* Ba2Pt3PdGe4 (space group P-4m2), neutral missing Pt atom (4-fold site), supercell size: 30 atoms: DFT-PBEsol density of electronic states g(E) within roughly 0.4 eV on either side of the Fermi level 0.544 states/eV per atom
* TaIr5 (space group Cmmm), (100) surface, film thickness 5.8 Å: BLYP WF 4.24 eV